First-principles data

According to rev-vdW-DF2, CH3CCC(CH3)O on Co/Si-terminated CoSi2(110) (remark: this method missed its lab check on binding energies) has a harmonic free energy of adsorption at 10 Pa and 200 °C of -1.52 eV, a harmonic free energy of adsorption at 10 Pa and 300 °C of -1.20 eV and a harmonic free energy of adsorption at 10 Pa and 400 °C of -0.88 eV.
At the rev-vdW-DF2 level, CH2CHOH adsorbed on Ir(111) (remark: this method missed its lab check on binding energies) shows a harmonic free energy of adsorption at 10 Pa and 200 °C of -0.13 eV, a harmonic free energy of adsorption at 10 Pa and 300 °C of 0.15 eV and a harmonic free energy of adsorption at 10 Pa and 400 °C of 0.44 eV.
At the RPBE//rev-vdW-DF2 level, fluorine adatom on the (0001) surface of ruthenium (remark: the same calculation in rev-vdW-DF2 missed its lab check on binding energies) shows a harmonic free energy of adsorption at 10 Pa and 200 °C of -2.75 eV, a harmonic free energy of adsorption at 10 Pa and 300 °C of -2.55 eV and a harmonic free energy of adsorption at 10 Pa and 400 °C of -2.34 eV.
At the rev-vdW-DF2 level, HMe-amd adsorbed on Si-terminated MnP-type RhSi(011) (axes b < a < c) (HMe-amd: N,N'-dimethylacetamidine) (remark: this method missed its lab check on binding energies) shows a harmonic free energy of adsorption at 10 Pa and 200 °C of -0.70 eV, a harmonic free energy of adsorption at 10 Pa and 300 °C of -0.43 eV and a harmonic free energy of adsorption at 10 Pa and 400 °C of -0.16 eV.
At the r2SCAN+rVV10//rev-vdW-DF2 level, MoOCl4 adsorbed on Si-terminated hexagonal MoSi2(10-11) (remark: the same calculation in rev-vdW-DF2 missed its lab check on binding energies) shows a harmonic free energy of adsorption at 10 Pa and 200 °C of -2.39 eV, a harmonic free energy of adsorption at 10 Pa and 300 °C of -2.10 eV and a harmonic free energy of adsorption at 10 Pa and 400 °C of -1.82 eV.
At the RPBE//rev-vdW-DF2 level, AlCl2F on Al/Rh-terminated RhAl(110) (remark: the same calculation in rev-vdW-DF2 missed its lab check on binding energies; some starts fell apart, so it may be short-lived) shows a harmonic free energy of adsorption at 10 Pa and 200 °C of 0.17 eV, a harmonic free energy of adsorption at 10 Pa and 300 °C of 0.43 eV and a harmonic free energy of adsorption at 10 Pa and 400 °C of 0.69 eV.
At the RPBE//rev-vdW-DF2 level, Rh(211) with adsorbed RhCl3 (remark: the same calculation in rev-vdW-DF2 missed its lab check on binding energies; some starts fell apart, so it may be short-lived) shows a harmonic free energy of adsorption at 10 Pa and 200 °C of -2.82 eV, a harmonic free energy of adsorption at 10 Pa and 300 °C of -2.53 eV and a harmonic free energy of adsorption at 10 Pa and 400 °C of -2.25 eV.
At the r2SCAN+rVV10//rev-vdW-DF2 level, Mo(321) with adsorbed MoOBr4 (remark: the same calculation in rev-vdW-DF2 missed its lab check on binding energies; some starts fell apart, so it may be short-lived) shows a harmonic free energy of adsorption at 10 Pa and 200 °C of -5.97 eV, a harmonic free energy of adsorption at 10 Pa and 300 °C of -5.69 eV and a harmonic free energy of adsorption at 10 Pa and 400 °C of -5.42 eV.
According to rev-vdW-DF2, adsorbed cyclo-CH2CH2CH2CHCH on the (0001) surface of cobalt (remark: this method missed its lab check on binding energies) has a harmonic free energy of adsorption at 10 Pa and 200 °C of 0.13 eV, a harmonic free energy of adsorption at 10 Pa and 300 °C of 0.40 eV and a harmonic free energy of adsorption at 10 Pa and 400 °C of 0.68 eV.
At the RPBE//rev-vdW-DF2 level, an AlHCl2 adsorbate on γ-phase TiAl(110) with Al termination (remark: the same calculation in rev-vdW-DF2 missed its lab check on binding energies) shows a harmonic free energy of adsorption at 10 Pa and 200 °C of -0.03 eV, a harmonic free energy of adsorption at 10 Pa and 300 °C of 0.23 eV and a harmonic free energy of adsorption at 10 Pa and 400 °C of 0.49 eV.
According to r2SCAN+rVV10//rev-vdW-DF2, Cu(111) with adsorbed CH3I (remark: the same calculation in rev-vdW-DF2 missed its lab check on binding energies) has a harmonic free energy of adsorption at 10 Pa and 200 °C of 0.31 eV, a harmonic free energy of adsorption at 10 Pa and 300 °C of 0.52 eV and a harmonic free energy of adsorption at 10 Pa and 400 °C of 0.73 eV.
At the r2SCAN+rVV10//rev-vdW-DF2 level, SiCl4 on Si-terminated Mo5Si3(110) (remark: the same calculation in rev-vdW-DF2 missed its lab check on binding energies) shows a harmonic free energy of adsorption at 10 Pa and 200 °C of 0.75 eV, a harmonic free energy of adsorption at 10 Pa and 300 °C of 0.98 eV and a harmonic free energy of adsorption at 10 Pa and 400 °C of 1.20 eV.
At the rev-vdW-DF2 level, HMe-amd adsorbed on Al/Ni-terminated NiAl(110) (HMe-amd: N,N'-dimethylacetamidine) (remark: this method missed its lab check on binding energies) shows a harmonic free energy of adsorption at 10 Pa and 200 °C of 0.23 eV, a harmonic free energy of adsorption at 10 Pa and 300 °C of 0.56 eV and a harmonic free energy of adsorption at 10 Pa and 400 °C of 0.88 eV.
At the rev-vdW-DF2 level, AlBrCl2 on Al-terminated Al3Ti(110) (remark: this method missed its lab check on binding energies) shows a harmonic free energy of adsorption at 10 Pa and 200 °C of -0.80 eV, a harmonic free energy of adsorption at 10 Pa and 300 °C of -0.54 eV and a harmonic free energy of adsorption at 10 Pa and 400 °C of -0.28 eV.
At the optB88-vdW//rev-vdW-DF2 level, SiH3OCH(CH2N(CH3)2)(CH3)* on Ni(111) (remark: the same calculation in rev-vdW-DF2 missed its lab check on binding energies) shows a harmonic free energy of adsorption at 10 Pa and 200 °C of 0.28 eV, a harmonic free energy of adsorption at 10 Pa and 300 °C of 0.54 eV and a harmonic free energy of adsorption at 10 Pa and 400 °C of 0.79 eV.
According to RPBE//rev-vdW-DF2, CO on Ni/Si-terminated NiSi(111) (remark: the same calculation in rev-vdW-DF2 missed its lab check on binding energies) has a harmonic free energy of adsorption at 10 Pa and 200 °C of 0.49 eV, a harmonic free energy of adsorption at 10 Pa and 300 °C of 0.72 eV and a harmonic free energy of adsorption at 10 Pa and 400 °C of 0.95 eV.